First-principles data

Q: What does r²SCAN give for magnesium aluminate (MgAl₂O₄) (space group Fd3̄m, cubic) (spinel structure, in shear on (111) along [11-2], other stresses relaxed)?
A: The energy increase ΔE relative to the unsheared crystal at 21% shear strain is 74.9 meV/atom, the energy increase ΔE relative to the unsheared crystal at 24.5% shear strain is 96.3 meV/atom, the energy increase ΔE relative to the unsheared crystal at 28% shear strain is 119.7 meV/atom and the energy increase ΔE relative to the unsheared crystal at 31.5% shear strain is 145.8 meV/atom.

Q: What does r²SCAN give for niobium nitride (NbN) (space group Fm3̄m, cubic) (in shear on (110) along [001], other stresses relaxed) (remark: in r2SCAN the structure is unstable, or nearly so, even before it's strained)?
A: The energy increase ΔE relative to the unsheared crystal at 1.4% shear strain is 0.4 meV/atom, the energy increase ΔE relative to the unsheared crystal at 3.5% shear strain is 2.8 meV/atom, the energy increase ΔE relative to the unsheared crystal at 7% shear strain is 12.2 meV/atom, the energy increase ΔE relative to the unsheared crystal at 10.5% shear strain is 28.2 meV/atom, the energy increase ΔE relative to the unsheared crystal at 14% shear strain is 49.3 meV/atom and the energy increase ΔE relative to the unsheared crystal at 14.9% shear strain is 55.0 meV/atom.

Q: What does r²SCAN give for silicon carbide (SiC) (space group F4̄3m, cubic) (in compression along [110], other stresses relaxed)?
A: The strain energy at 12% compressive strain is 290.8 meV/atom.

Q: What does r²SCAN give for nickel monoaluminide (NiAl) (space group Pm3̄m, cubic) (in tension along [221], other stresses relaxed) (remark: past the first instability in r2SCAN)?
A: The strain energy at 25% tensile strain is 323.0 meV/atom.

Q: What does r²SCAN give for an ordered alloy with V on 1 of 16 W sites in W (space group Im-3m) (neutral W15V cell of symmetry Pm-3m, in tension along [100], other stresses relaxed)?
A: The strain energy at 1% tensile strain is 2.2 meV/atom, the strain energy at 2.5% tensile strain is 13.3 meV/atom, the strain energy at 5% tensile strain is 49.0 meV/atom, the strain energy at 7.5% tensile strain is 101.5 meV/atom, the strain energy at 10% tensile strain is 166.0 meV/atom and the strain energy at 12.5% tensile strain is 236.4 meV/atom.

Task: estimate the r²SCAN result for cadmium telluride (CdTe) (space group F4̄3m, cubic) (in biaxial tension in (100), equal strains in the plane, free along its normal).
Answer: strain energy at 0.8% biaxial strain 0.5 meV/atom, strain energy at 2% biaxial strain 3.3 meV/atom, strain energy at 4% biaxial strain 12.7 meV/atom, strain energy at 6% biaxial strain 27.3 meV/atom, strain energy at 8% biaxial strain 46.3 meV/atom and strain energy at 10% biaxial strain 69.1 meV/atom

Q: What does r²SCAN give for ruthenium dioxide (RuO₂) (space group P4₂/mnm, tetragonal) (rutile-type structure, in tension along [001], other stresses relaxed)?
A: The strain energy at 1% tensile strain is 1.4 meV/atom, the strain energy at 2.5% tensile strain is 8.9 meV/atom, the strain energy at 5% tensile strain is 35.1 meV/atom, the strain energy at 7.5% tensile strain is 77.1 meV/atom, the strain energy at 10% tensile strain is 132.9 meV/atom and the strain energy at 12.5% tensile strain is 200.1 meV/atom.

Q: What does r²SCAN give for gallium antimonide (GaSb) (space group F4̄3m, cubic) (in biaxial tension in (100), equal strains in the plane, free along its normal)?
A: The strain energy at 12% biaxial strain is 173.2 meV/atom, the strain energy at 14% biaxial strain is 221.9 meV/atom, the strain energy at 16% biaxial strain is 271.3 meV/atom, the strain energy at 18% biaxial strain is 319.8 meV/atom and the strain energy at 20% biaxial strain is 363.6 meV/atom.